Calculated properties

GGA-PBEsol gives Ge3C [P3m1] an electronic density of states near the Fermi level (within about 0.4 eV) of 0.151 states/eV per atom. r2SCAN+rVV10 predicts that Si substituting for N (site 1 of 2) in BN [P-6m2] (1 in 24) has a lattice parameter a of 2.511 Å, a unit cell dimension c of 7.215 Å, an average distance from the dopant site to its 3 nearest neighbors of 1.921 Å and a relative variation of the volume per atom of 11.86 %. r²SCAN gives a two-dimensional structure of 2H-tungsten ditelluride [P6₃/mmc] (N = 4 layers) a calculated lowest direct bandgap of 1.127 eV. In the lab, MoSi2 (I4/mmm) shows a work function of 4.73 eV. DFT-LDA gives the β-molybdenum disilicide (0001) surface (11.0 Å thick film) a WF of 4.66 eV.